Computed values

Within a collision-limit estimate on r²SCAN-D4//PBE0-D3(BJ), the gas-phase reaction TeMe(SMe) → TeMe + SMe (remark: not checked against measurements; spin-orbit coupling is treated only roughly) is found to have a log10 of an upper bound on the high-pressure rate constant in s⁻¹ (200 °C) of -5.1, a log10 of an upper bound on the high-pressure rate constant in s⁻¹ (300 °C) of -1.2 and a log10 of an upper bound on the high-pressure rate constant in s⁻¹ (400 °C) of 1.6.
Within a collision-limit estimate on r²SCAN-D4//PBE0-D3(BJ), the gas-phase reaction Co(iPr-fmd)3 → Co(iPr-fmd)2 + iPr-fmd (iPr-fmd: N,N'-diisopropylformamidinato) (remark: not checked against measurements; the functionals disagree widely) is found to have a log10 of an upper bound on the high-pressure rate constant in s⁻¹ (200 °C) of 2.5, a log10 of an upper bound on the high-pressure rate constant in s⁻¹ (300 °C) of 6.2 and a log10 of an upper bound on the high-pressure rate constant in s⁻¹ (400 °C) of 8.8.
the gas-phase reaction P(OMe)3 → P(OMe)2 + OMe was studied in a collision-limit estimate on ωB97M(2)//PBE0-D3(BJ) (remark: not checked against measurements), where its log10 of an upper bound on the high-pressure rate constant in s⁻¹ (200 °C) equals -23.8, its log10 of an upper bound on the high-pressure rate constant in s⁻¹ (300 °C) equals -16.3 and its log10 of an upper bound on the high-pressure rate constant in s⁻¹ (400 °C) equals -11.0.
Within a collision-limit estimate on ωB97M-V//PBE0-D3(BJ), the gas-phase reaction SnHBr3 → SnBr3 + H (remark: not checked against measurements) is found to have a log10 of an upper bound on the high-pressure rate constant in s⁻¹ (200 °C) of -14.2, a log10 of an upper bound on the high-pressure rate constant in s⁻¹ (300 °C) of -8.8 and a log10 of an upper bound on the high-pressure rate constant in s⁻¹ (400 °C) of -5.0.
the gas-phase reaction W(NEt2)6 → W(NEt2)5 + NEt2 was studied in a collision-limit estimate on ωB97M(2)//PBE0-D3(BJ) (remark: not checked against measurements), where its log10 of an upper bound on the high-pressure rate constant in s⁻¹ (200 °C) equals 0.7, its log10 of an upper bound on the high-pressure rate constant in s⁻¹ (300 °C) equals 4.5 and its log10 of an upper bound on the high-pressure rate constant in s⁻¹ (400 °C) equals 7.2.
the gas-phase reaction BiEtCl2 → BiCl2 + Et was studied in a collision-limit estimate on ωB97M-V//PBE0-D3(BJ) (remark: not checked against measurements), where its log10 of an upper bound on the high-pressure rate constant in s⁻¹ (200 °C) equals -2.1, its log10 of an upper bound on the high-pressure rate constant in s⁻¹ (300 °C) equals 1.7 and its log10 of an upper bound on the high-pressure rate constant in s⁻¹ (400 °C) equals 4.3.
the gas-phase reaction Lu(OH)3 → Lu(OH)2 + OH was studied in a collision-limit estimate on ωB97M(2)//PBE0-D3(BJ) (remark: not checked against measurements), where its log10 of an upper bound on the high-pressure rate constant in s⁻¹ (200 °C) equals -36.5, its log10 of an upper bound on the high-pressure rate constant in s⁻¹ (300 °C) equals -27.1 and its log10 of an upper bound on the high-pressure rate constant in s⁻¹ (400 °C) equals -20.5.
the gas-phase reaction [AlF3]2 → 2 AlF3 was studied in a collision-limit estimate on r²SCAN-D4//PBE0-D3(BJ) (remark: not checked against measurements), where its log10 of an upper bound on the high-pressure rate constant in s⁻¹ (200 °C) equals -4.9, its log10 of an upper bound on the high-pressure rate constant in s⁻¹ (300 °C) equals -0.9 and its log10 of an upper bound on the high-pressure rate constant in s⁻¹ (400 °C) equals 1.9.
the gas-phase reaction ScCl3(py) → ScCl3 + pyridine (py: pyridine) was studied in a collision-limit estimate on ωB97M(2)//PBE0-D3(BJ) (remark: not checked against measurements), where its log10 of an upper bound on the high-pressure rate constant in s⁻¹ (200 °C) equals -1.7, its log10 of an upper bound on the high-pressure rate constant in s⁻¹ (300 °C) equals 1.6 and its log10 of an upper bound on the high-pressure rate constant in s⁻¹ (400 °C) equals 4.0.
Within a collision-limit estimate on PBE0-D3(BJ), the gas-phase reaction GeMe3(OEt) → GeMe3 + OEt (remark: not checked against measurements) is found to have a log10 of an upper bound on the high-pressure rate constant in s⁻¹ (200 °C) of -21.1, a log10 of an upper bound on the high-pressure rate constant in s⁻¹ (300 °C) of -13.9 and a log10 of an upper bound on the high-pressure rate constant in s⁻¹ (400 °C) of -8.9.
the gas-phase reaction GaBr3(C2H4) → GaBr3 + C2H4 was studied in a collision-limit estimate on r²SCAN-D4//PBE0-D3(BJ) (remark: not checked against measurements; a ligand is only loosely held), where its log10 of an upper bound on the high-pressure rate constant in s⁻¹ (200 °C) equals 12.7.
the gas-phase reaction GeH2(NH3) → GeH2 + NH3 was studied in a collision-limit estimate on ωB97M(2)//PBE0-D3(BJ) (remark: not checked against measurements), where its log10 of an upper bound on the high-pressure rate constant in s⁻¹ (200 °C) equals 6.5, its log10 of an upper bound on the high-pressure rate constant in s⁻¹ (300 °C) equals 8.2 and its log10 of an upper bound on the high-pressure rate constant in s⁻¹ (400 °C) equals 9.4.
the gas-phase reaction MoCl4(NMe2) → MoCl3(NMe2) + Cl was studied in a collision-limit estimate on CCSD(T)//PBE0-D3(BJ) (remark: not checked against measurements), where its log10 of an upper bound on the high-pressure rate constant in s⁻¹ (200 °C) equals -8.1, its log10 of an upper bound on the high-pressure rate constant in s⁻¹ (300 °C) equals -3.8 and its log10 of an upper bound on the high-pressure rate constant in s⁻¹ (400 °C) equals -0.8.
the gas-phase reaction [Cd(OMe)2]2 → 2 Cd(OMe)2 was studied in a collision-limit estimate on ωB97M(2)//PBE0-D3(BJ) (remark: not checked against measurements), where its log10 of an upper bound on the high-pressure rate constant in s⁻¹ (200 °C) equals 1.0, its log10 of an upper bound on the high-pressure rate constant in s⁻¹ (300 °C) equals 4.0 and its log10 of an upper bound on the high-pressure rate constant in s⁻¹ (400 °C) equals 6.2.
the gas-phase reaction CH4 → CH3 + H was studied in a collision-limit estimate on ωB97M(2)//PBE0-D3(BJ) (remark: not checked against measurements), where its log10 of an upper bound on the high-pressure rate constant in s⁻¹ (200 °C) equals -31.5, its log10 of an upper bound on the high-pressure rate constant in s⁻¹ (300 °C) equals -23.0 and its log10 of an upper bound on the high-pressure rate constant in s⁻¹ (400 °C) equals -16.9.
Within a collision-limit estimate on CCSD(T)//PBE0-D3(BJ), the gas-phase reaction GaCl2(OSiH3) → GaCl(OSiH3) + Cl (remark: not checked against measurements) is found to have a log10 of an upper bound on the high-pressure rate constant in s⁻¹ (200 °C) of -28.3, a log10 of an upper bound on the high-pressure rate constant in s⁻¹ (300 °C) of -20.4 and a log10 of an upper bound on the high-pressure rate constant in s⁻¹ (400 °C) of -14.9.
the gas-phase reaction Zr(NMe2)3(NEt2) → Zr(NMe2)3 + NEt2 was studied in a collision-limit estimate on r²SCAN-D4//PBE0-D3(BJ) (remark: not checked against measurements), where its log10 of an upper bound on the high-pressure rate constant in s⁻¹ (200 °C) equals -17.7, its log10 of an upper bound on the high-pressure rate constant in s⁻¹ (300 °C) equals -11.2 and its log10 of an upper bound on the high-pressure rate constant in s⁻¹ (400 °C) equals -6.6.
the gas-phase reaction Zn(NH2)(NMe2) → Zn(NH2) + NMe2 was studied in a collision-limit estimate on CCSD(T)//PBE0-D3(BJ) (remark: not checked against measurements), where its log10 of an upper bound on the high-pressure rate constant in s⁻¹ (200 °C) equals -15.5, its log10 of an upper bound on the high-pressure rate constant in s⁻¹ (300 °C) equals -9.6 and its log10 of an upper bound on the high-pressure rate constant in s⁻¹ (400 °C) equals -5.4.
Within a collision-limit estimate on ωB97M-V//PBE0-D3(BJ), the gas-phase reaction GeMe3(SiH3) → GeMe3 + SiH3 (remark: not checked against measurements) is found to have a log10 of an upper bound on the high-pressure rate constant in s⁻¹ (200 °C) of -15.4, a log10 of an upper bound on the high-pressure rate constant in s⁻¹ (300 °C) of -9.5 and a log10 of an upper bound on the high-pressure rate constant in s⁻¹ (400 °C) of -5.4.
the gas-phase reaction ZnH(NMe2) → ZnH + NMe2 was studied in a collision-limit estimate on PBE0-D3(BJ) (remark: not checked against measurements), where its log10 of an upper bound on the high-pressure rate constant in s⁻¹ (200 °C) equals -12.1, its log10 of an upper bound on the high-pressure rate constant in s⁻¹ (300 °C) equals -6.9 and its log10 of an upper bound on the high-pressure rate constant in s⁻¹ (400 °C) equals -3.2.
Within a collision-limit estimate on PBE0-D3(BJ), the gas-phase reaction [Ti(OiPr)4]2 → 2 Ti(OiPr)4 (remark: not checked against measurements; at the collision or kT/h limit) is found to have a log10 of an upper bound on the high-pressure rate constant in s⁻¹ (200 °C) of 13.0.
Within a collision-limit estimate on r²SCAN-D4//PBE0-D3(BJ), the gas-phase reaction Rh(Me-amd)(CO)2 → Rh(Me-amd)(CO) + CO (Me-amd: N,N'-dimethylacetamidinato) (remark: not checked against measurements) is found to have a log10 of an upper bound on the high-pressure rate constant in s⁻¹ (200 °C) of -8.7, a log10 of an upper bound on the high-pressure rate constant in s⁻¹ (300 °C) of -4.0 and a log10 of an upper bound on the high-pressure rate constant in s⁻¹ (400 °C) of -0.7.
the gas-phase reaction Ti(iBu)(OMe)3 → Ti(OMe)3 + iBu was studied in a collision-limit estimate on CCSD(T)//PBE0-D3(BJ) (remark: not checked against measurements), where its log10 of an upper bound on the high-pressure rate constant in s⁻¹ (200 °C) equals -4.2, its log10 of an upper bound on the high-pressure rate constant in s⁻¹ (300 °C) equals 0.4 and its log10 of an upper bound on the high-pressure rate constant in s⁻¹ (400 °C) equals 3.7.
Within a collision-limit estimate on ωB97M(2)//PBE0-D3(BJ), the gas-phase reaction SeH(OSiMe3) → SeH + OSiMe3 (remark: not checked against measurements) is found to have a log10 of an upper bound on the high-pressure rate constant in s⁻¹ (200 °C) of -12.3, a log10 of an upper bound on the high-pressure rate constant in s⁻¹ (300 °C) of -7.1 and a log10 of an upper bound on the high-pressure rate constant in s⁻¹ (400 °C) of -3.4.
Within a collision-limit estimate on ωB97M(2)//PBE0-D3(BJ), the gas-phase reaction WFCl5 → WCl5 + F (remark: not checked against measurements; spin-orbit coupling is treated only roughly) is found to have a log10 of an upper bound on the high-pressure rate constant in s⁻¹ (200 °C) of -22.5, a log10 of an upper bound on the high-pressure rate constant in s⁻¹ (300 °C) of -15.5 and a log10 of an upper bound on the high-pressure rate constant in s⁻¹ (400 °C) of -10.7.
Within a collision-limit estimate on ωB97M-V//PBE0-D3(BJ), the gas-phase reaction Li(NMe2) → Li + NMe2 (remark: not checked against measurements) is found to have a log10 of an upper bound on the high-pressure rate constant in s⁻¹ (200 °C) of -10.0, a log10 of an upper bound on the high-pressure rate constant in s⁻¹ (300 °C) of -5.4 and a log10 of an upper bound on the high-pressure rate constant in s⁻¹ (400 °C) of -2.1.
the gas-phase reaction BiCl2(OiPr) → BiCl2 + OiPr was studied in a collision-limit estimate on CCSD(T)//PBE0-D3(BJ) (remark: not checked against measurements), where its log10 of an upper bound on the high-pressure rate constant in s⁻¹ (200 °C) equals -10.4, its log10 of an upper bound on the high-pressure rate constant in s⁻¹ (300 °C) equals -5.1 and its log10 of an upper bound on the high-pressure rate constant in s⁻¹ (400 °C) equals -1.4.
the gas-phase reaction SiF3I → SiF3 + I was studied in a collision-limit estimate on r²SCAN-D4//PBE0-D3(BJ) (remark: not checked against measurements), where its log10 of an upper bound on the high-pressure rate constant in s⁻¹ (200 °C) equals -18.1, its log10 of an upper bound on the high-pressure rate constant in s⁻¹ (300 °C) equals -12.1 and its log10 of an upper bound on the high-pressure rate constant in s⁻¹ (400 °C) equals -7.8.
the gas-phase reaction TaI4 → TaI3 + I was studied in a collision-limit estimate on CCSD(T)//PBE0-D3(BJ) (remark: not checked against measurements), where its log10 of an upper bound on the high-pressure rate constant in s⁻¹ (200 °C) equals -15.9, its log10 of an upper bound on the high-pressure rate constant in s⁻¹ (300 °C) equals -10.0 and its log10 of an upper bound on the high-pressure rate constant in s⁻¹ (400 °C) equals -5.9.
Within a collision-limit estimate on ωB97M(2)//PBE0-D3(BJ), the gas-phase reaction Pd(CO)2 → Pd(CO) + CO (remark: not checked against measurements) is found to have a log10 of an upper bound on the high-pressure rate constant in s⁻¹ (200 °C) of 1.3, a log10 of an upper bound on the high-pressure rate constant in s⁻¹ (300 °C) of 4.0 and a log10 of an upper bound on the high-pressure rate constant in s⁻¹ (400 °C) of 5.9.
Within a collision-limit estimate on ωB97M-V//PBE0-D3(BJ), the gas-phase reaction MoO2(tBu-amd)2 → MoO2(tBu-amd) + tBu-amd (tBu-amd: N,N'-di-tert-butylacetamidinato) (remark: not checked against measurements) is found to have a log10 of an upper bound on the high-pressure rate constant in s⁻¹ (200 °C) of -4.2, a log10 of an upper bound on the high-pressure rate constant in s⁻¹ (300 °C) of 0.6 and a log10 of an upper bound on the high-pressure rate constant in s⁻¹ (400 °C) of 3.9.
Within a collision-limit estimate on ωB97M-V//PBE0-D3(BJ), the gas-phase reaction Sc(SMe)3 → Sc(SMe)2 + SMe (remark: not checked against measurements) is found to have a log10 of an upper bound on the high-pressure rate constant in s⁻¹ (200 °C) of -21.4, a log10 of an upper bound on the high-pressure rate constant in s⁻¹ (300 °C) of -14.4 and a log10 of an upper bound on the high-pressure rate constant in s⁻¹ (400 °C) of -9.5.